{"compound": "tetragonal tin(II) oxide", "system": "Y incorporated on the Sn sublattice", "method": "DD-RSH-CAM", "remark": "a further charge may be stable; this method missed its lab check", "highest stable charge [e]": 1, "lowest stable charge [e]": 0.00}